First-principles data

At the PBEsol level, WIr3O8 (R-3) (+2.4% biaxial strain in the (0001) plane) shows a lattice constant a of 7.100 Å, a lattice constant c of 8.173 Å, a density of 12.40 g/cm³, a mean distance to the nearest neighbour of 2.008 Å, a shortest distance from W to its first shell of neighbours of 2.006 Å and a longest distance from W to its first shell of neighbours of 2.006 Å.
At the rigid-ion Morse (force field) level, ordered Zr0.5Ti0.5O2 (No. 8) (+0.8% uniaxial deformation along [010]) shows a volume of 13.8 Å³ per atom.
At the MACE-MPA-0 (machine-learned potential) level, YInAlN3 (No. 44) (remark: without LO-TO splitting) shows a top optical phonon of 548 cm⁻¹.
At the MACE-MPA-0 (machine-learned potential) level, ordered Mg2Sn0.5Si0.5O4 (No. 10) shows a volume of 10.4 Å³ per atom.
According to MACE-MPA-0 (machine-learned potential), ordered Sr0.5Ca0.5O (No. 123) has a volume of 15.9 Å³ per atom.
According to r²SCAN, La2V2O7 (I41/a) has a largest spin moment on one atom of 1.040 μB.
According to r²SCAN, ordered AlP0.5As0.25Sb0.25 (No. 25) ((010) biaxial strain, ε = -1%) (remark: without LO-TO splitting) has a top optical phonon of 414 cm⁻¹.
At the PBEsol level, Mn6SnBi (No. 187) shows a density of states within about 0.2 eV of the Fermi level of 0.879 states/eV per atom, a spin polarisation near the Fermi level of 7.08 % and a largest spin moment on one atom of 1.788 μB.
According to mBJ, InHF2 (No. 123) has a mean electron mass of 0.47 electron masses.
At the PBE level, ordered Sc0.5Al0.25Ga0.25N (No. 2) (P-1-ordered, unlike-pair fraction 60%) shows an energy relative to the Cm order of -0.604 meV/atom.
According to PBEsol, Ca2SnZrO6 (No. 225) (under 10 GPa) has a lattice constant a of 7.971 Å, a density of 5.064 g/cm³, a mean distance to the nearest neighbour of 2.150 Å, a shortest distance from Zr to its first shell of neighbours of 2.005 Å, a longest distance from Zr to its first shell of neighbours of 2.005 Å and a change in volume of -5.216 %.
According to PBE, δ-tungsten carbide ((0001) biaxial strain, ε = -1%) (remark: without LO-TO splitting) has a top optical phonon of 613 cm⁻¹.